Computed values

## Ba2Au5Ag5 (space group Pmmm, No. 47), Cs_Ba (next to 12 Ag and 6 Au), 12.5% Cs-doped
DFT-PBEsol results
density of electronic states g(E) within roughly 0.4 eV on either side of the Fermi level: 0.380 states/eV per atom

## AgSn2 (space group I4/mmm, No. 139), Pb_Sn, 1 of 18 replaced
BEEF-vdW results
remark: doubtful: it includes the strain energy of another functional's geometry
substitution energy: 0.01 eV

## Sc2S3 (space group R-3), neutral Sc vacancy (site 3 of 3), 30-atom cell
PBEsol+SOC results
remark: doubtful: the moment doesn't fit the electron count, so bands are partly filled on this k-mesh
total spin magnetic moment of the cell: 1.266 μ_B
max. atomic spin moment ms: 0.140 μ_B
max. abs. orbital moment on a single atom: 0.002 μ_B

## TiMnSe4 (space group C2/m)
vdW-DF2 results
calculated energy gap: 0.00 eV

## Ta3B4 (space group Immm, No. 71), Al_B (9-fold site), 1 of 20 replaced
DFT-PBEsol results
density of electronic states g(E) within roughly 0.4 eV on either side of the Fermi level: 0.281 states/eV per atom

## Sc8Ag4ZnCd3 (space group Fmm2)
DFT-PBEsol results
ΔHf: -0.31 eV atom⁻¹

## BeZn3Te4 (space group P-43m, No. 215), Ga_Zn, 1 of 12 replaced
DFT-HSE06 results
remark: doubtful: it includes the strain energy of another functional's geometry
substitution energy: 1.64 eV

## Sc2NiIn2Sn4 (100) (space group Cmmm, No. 65), film thickness 8.5 Å
HISS results
density of electronic states g(E) within roughly 0.2 eV on either side of the Fermi level: 0.482 states/eV per atom

## Y2NiP (space group Amm2), (010) surface, 11.6 Å film
SevenNet-0 (machine-learned potential) results
surface energy γ: 1.14 J m-2

## AuAg6Zn2, (110)-oriented film, approximately 11 Å thick, indexed in the ordered unit cell, with In on the outermost Ag sites
DFT-HSE06 results
calculated energy gap: 0.00 eV

## ScAgTe2 (space group R3m, No. 160)
DFT (LDA) results
remark: doubtful: it includes the strain energy of another functional's geometry
ΔHf: -0.77 eV atom⁻¹

## Ni2AuAgSn4 (010) (space group C2/m, No. 12), film thickness 10.2 Å
r2SCAN+rVV10 results
surface energy γ: 1.24 J m-2